Computed values

*CH3CHCH2 → *CH2CHCH2 + *H over Rh(100)
functional: harmonic transition-state theory on rev-vdW-DF2
remark: this method missed its lab check on barriers
log10(kf/s⁻¹) at 200 °C: 11.1
log10(kf/s⁻¹) at 300 °C: 11.4
log10(kf/s⁻¹) at 400 °C: 11.6
log10 kb (s⁻¹ per site, unit coverages) at 300 °C: 6.8
log10 of the reactive sticking coefficient at 300 °C: 0.0

the reaction Ru(C2H5)Cp(CO)2* → Ru(C2H5)(CO)2* + (Cp)* on Ru(0001) precovered with 1.9 (Cp) per nm², 1.59 nm² cell
functional: harmonic transition-state theory on r2SCAN+rVV10//rev-vdW-DF2
remark: the same calculation in rev-vdW-DF2 missed its lab check on clean surfaces' barriers; DFT didn't follow the whole path; may be too fast, as any rise to the separated fragments isn't counted
log10(kf/s⁻¹) at 200 °C: 4.6
log10(kf/s⁻¹) at 300 °C: 6.0
log10(kf/s⁻¹) at 400 °C: 7.1
log10 γ (reaction probability per gas-phase collision with the surface, no blocking by the layer, 300 °C): 0.0

the reaction IrCp(CO)2* → IrCp(CO)* + CO* on Ir(211) precovered with 1.6 (Cp) per nm², 1.82 nm² cell
functional: harmonic transition-state theory on rev-vdW-DF2
remark: this method missed its lab check on clean surfaces' barriers; may be too fast, as any rise to the separated fragments isn't counted
log10(kf/s⁻¹) at 200 °C: 12.5
log10(kf/s⁻¹) at 300 °C: 12.6
log10(kf/s⁻¹) at 400 °C: 12.6
log10 γ (reaction probability per gas-phase collision with the surface, no blocking by the layer, 300 °C): 0.0